Calculated properties

We ran r2SCAN on InAuCu2Sn8 (I4/mmm) and found that its formation energy is 0.10 eV/atom. We ran PBEsol on InCrAg$_2$O$_4$ (C2/m) (remark: not the ground state) and found that its formation energy is -1.16 eV/atom.